DFT results

| Crystal | Space group | System | Functional | Remark | Result |
|---|---|---|---|---|---|
| diffusion of the pair of substitutional P and a vacancy on Al sites along the Σ5 (310)[001] symmetric tilt grain boundary in CsCl-type RhAl | - | - | r2SCAN meta-GGA | not checked against measurements | E_segr vs the same defect in bulk RhAl (<0 = bound) -1.50 eV |
| AlN in the zinc blende structure with hafnium occupying 2.08% of the cation sites and carbon 2.08% of the anion sites | - | stress-free, one quasi-random Al47HfCN47 cell | DFT-LDA | not checked against measurements | cell length a 4.358 Å |
| F⁻-mediated splitting of In(OH)F(H2O)-OIn(OH)2(H2O) (In2O3 model cluster) at its In–O bond under aqueous conditions | - | 3 further explicit waters, etchant at 1 mol/L, a path on which the metal first binds the new group | PBE0-D3(BJ)/SMD//B3LYP-D4 | this method missed its lab check; includes the metal's uptake of water; the metal may hold too few waters; forms with a further bridge, which can be much lower, were left out | free energy of the pre-reaction complex with respect to the isolated reactants at 25 °C -37.0 kJ/mol |
| MoH2Cp2 adsorbed on Mo(110) | - | - | detailed balance with unit sticking on r2SCAN+rVV10//rev-vdW-DF2 | the same calculation in rev-vdW-DF2 missed its lab check on binding energies; an adsorbate's ring lies on the surface, and has nearly left its metal; some starts fell apart, so it may be short-lived | log10(kd/s⁻¹) for desorption at 200 °C -36.9; log10(kd/s⁻¹) for desorption at 300 °C -27.4; log10(kd/s⁻¹) for desorption at 400 °C -20.7 |
| initially bare wurtzite ZnO(10-10), after adsorbing 4.5 H per nm² | - | reaction 1/2 H2(g) → H(surface), 1.34 nm² cell | rev-vdW-DF2//r2SCAN+rVV10 | not checked against measurements | ΔEr averaged over coverage from 0 to this value -0.30 eV; avg. reaction energy, initial coverage 1.5 nm⁻², final coverage as stated -0.32 eV |
| interstitial H near the interface of h-BN on monolayer WSe2 | - | 0.5 Å into the monolayer WSe2 from interface 2, bonded to 1 N at charge +1, bonded to 1 B at charge -1 | HSE06+D3(BJ) | one site in one model; a metastable level; includes a wider rearrangement of the stack; not converged with the cell's size; this method missed its lab check; includes rebonding | vertical trap level above EV of monolayer WSe2 for charge 0 to -1 1.43 eV; E(q = -1, geometry of q = 0) − E(q = -1, relaxed geometry) 0.46 eV; vertical trap level above EV of monolayer WSe2 for charge -1 to 0 0.16 eV; E(q = 0, geometry of q = -1) − E(q = 0, relaxed geometry) 0.82 eV; ΔQ = (Σ mi ΔR_i²)^½ between charge states 0 and -1 3.2 amu^½ Å |
| HF-exposed hydroxylated m-ZrO2(001) (starting surface 7.5 bridging OH/nm², HF uptake 3.7 per nm²) | - | 1.07 nm² cell | r2SCAN+rVV10 | - | mean atoms-in-molecules (AIM) charge by Bader partitioning for added F with Zr coordination number 1 -0.76 e; mean F-Zr bond length for added F bonded to 1 Zr 1.999 Å |
| amorphous In-Ga oxide (In:Ga = 1:5) | - | O atom (bonded to 3 Ga; 3.60 Å from the defect) at an O vacancy holding two H (charge 0; as two H on metals; the missing O was bonded to 1 In and 2 Ga; nearest metals Ga at 2.0 Å, In at 2.0 Å, Ga at 2.4 Å, Ga at 3.0 Å and Ga at 3.2 Å) | HSE06 on r2SCAN geometries | such values missed their lab check; a learned potential made the glass | C_Q(¹⁷O) 5.78 MHz |
| TaN | P-6m2 | Be migration by the vacancy mechanism, on N's site, paired with a vacancy of N | optB86b-vdW on r2SCAN geometries | not checked against measurements; may not be converged with the cell's size | solute–vacancy binding energy (positive = attractive) 0.73 eV |
| C | Fd-3m | complex formed by a native C interstitial and a native C interstitial, charge 0, C1 symmetry, further mode above the host's phonon bands: the 2nd highest of 8 calculated, largest on a C with 4 C as neighbours | r2SCAN meta-GGA | the defect has a further local mode, which wasn't calculated | wave number within the harmonic approximation 1473 1/cm |
| amorphous indium gallium zinc oxide with an atomic ratio of In:Ga:Zn = 5:1:6 | - | O atom (of a hydroxyl; neighbours Zn at 2.06 Å (which has 4 O), Zn at 2.31 Å (5 O), In at 2.42 Å (6 O); H at 0.971 Å; 0.97 Å from the defect) at an O vacancy holding two H (charge +2; as one H on metal and a hydroxyl; the missing O was bonded to 4 Zn; nearest metals Zn at 1.9 Å, Zn at 1.9 Å, Zn at 2.0 Å, Zn at 2.0 Å and Ga at 3.6 Å) | LAK on r2SCAN geometries | such values missed their lab check; a learned potential made the glass | C_Q(¹⁷O) -6.65 MHz; quadrupole asymmetry parameter η 0.41 |
| amorphous oxide of Ga and Zn in the atomic ratio 2:1 | - | Ga atom (with a share of the trapped electrons; neighbours O at 1.87, 1.95 and 2.01 Å; nearest metal Zn at 2.49 Å; 1.68 Å from the defect) at an O vacancy (charge 0; the missing O was bonded to 2 Ga and 1 Zn; nearest metals Zn at 1.6 Å, Ga at 1.7 Å, Ga at 2.4 Å, Ga at 3.1 Å and Ga at 3.2 Å) | r2SCAN meta-GGA | such values missed their lab check; a learned potential made the glass | C_Q (e²qQ/h) of ⁷¹Ga -30.8 MHz; quadrupole asymmetry parameter η 0.54 |
| ZB InP | - | complex formed by Si on the In site and O on the P site, charge 0, Cs symmetry, atom: the defect's O, with 1 Si and 1 In as neighbours | r2SCAN meta-GGA | - | bond angle θ(Si-O-In) 144 ° |
| ZrF4(100) in the β phase | - | ligand transfer F* + SiCl4 → Cl* + SiFCl3, which hands Cl to a top Zr atom (originally bonded to 6 F; already with 2 Cl in place of as many F), 1.54 nm² cell | ωB97M-V//r2SCAN+rVV10 | not checked against measurements; other bonds change too | net reaction energy including product desorption, relative to the separated reactants -0.21 eV |
| reaction WO2Cl2(g) + 3/2 N2H4(g) → W(s) + 3/2 N2(g) + 2 HCl(g) + 2 H2O(g) | - | - | rev-vdW-DF2 | this method missed its lab check, putting depositions too far uphill | reaction energy without zero-point or thermal corrections 0.47 eV; Gibbs free energy of reaction at 200 °C and 1 bar partial pressure of each gas -1.81 eV; Gibbs free energy of reaction at 300 °C and 1 bar partial pressure of each gas -2.22 eV; Gibbs free energy of reaction at 400 °C and 1 bar partial pressure of each gas -2.62 eV |
| α-quartz SiO2(10-10) with 7.6 vicinal silanols per nm² | - | etch step (*O)3SiF + HF(g) + HF(g) → (*O)2SiF2 + *OH + HF(g) (HF breaking the Si-O back bond, with a second HF as the proton's relay), 1.31 nm² cell | r2SCAN+rVV10 | the reference surface relaxed to a lower form | lower bound on the wavenumber of the unstable (imaginary) mode at the TS 492 1/cm |